Q: What does SevenNet-0 (machine-learned potential) give for AsBaGaRh2 (I4mm) (+1% biaxial strain in (100), no Poisson relaxation)?
A: The energy relative to the unstrained cell is 1.514 meV/atom and the mean in-plane stress, positive in tension is 1.093 GPa.

Task: estimate the hybrid DFT (HSE06) result for CsCuNa2O2 (I4/mmm).
Answer: computed smallest direct gap 3.830 eV

Task: estimate the EAM (force field) result for purple plague (AuAl2) (Fm-3m) (-1.2% (001) biaxial strain).
Answer: energy relative to the unstrained cell -1.933 meV/atom and mean in-plane stress, positive in tension 1.198 GPa

Q: What does mBEEF give for Ge3LaNi (I4mm)?
A: The volume is 18.4 Å³/atom.